Calculated properties

[SevenNet-l3i5 (machine-learned potential)] Pt₂Pd₅ (C2/m, No. 12): Hill-averaged shear modulus GH = 57.99 GPa, isotropic Young's modulus in the Voigt–Reuss–Hill (VRH) scheme = 158.4 GPa, polycrystalline Poisson's ratio ν (Hill average) = 0.366, longitudinal acoustic velocity (polycrystalline average) = 4.400 km/s, transverse elastic wave velocity in the polycrystal = 2.025 km/s, θD^el = 272.6 K